1. threefold F beside Sn in HfO2 at Δμ(O) = −2 eV: VASP (PBEsol, Makov-Payne) thermal ionization energy of the first trapped electron 0.872 eV, lattice relaxation energy for the first electron 1.07 eV, E_opt of the first trapped electron 1.94 eV, effective correlation energy U_eff -0.254 eV, E_binding 0.0368 eV
2. 3-fold coordinated VO with neighboring Nb and Sr in ZrO2 for Δμ(O) = −1 eV: our DFT code (r2SCAN, Freysoldt) thermal ionization energy of the first trapped electron 1.23 eV, effective correlation energy U_eff 0.405 eV, E_binding 2.02 eV